Simulation summary

crystal & case & theory & remark & shortest O–Al bond [angstrom] & maximum O–Al bond length [angstrom] & O–W bond length to the adsorbate [angstrom] & H···acceptor distance of the hydrogen bond accepted from O [angstrom] \\
\hline
hydroxylated α-Al2O3(0001) surface with 15.3 bridging OH groups per nm² & surface O atom (bonded to 2 Al, and to W of the adsorbate; accepting an H bond from O; level with the adsorbate-free surface's top heavy atom) beside the adsorbed product of the step O-WCl4* + H2O → O-WCl3(OH)* + HCl (earlier: WCl5 binds at O-H and loses Cl as HCl), surface coverage 0.73 nm⁻² & r2SCAN+rVV10 & the product may have lower forms & 1.86 & 1.97 & 1.89 & 2.23 \\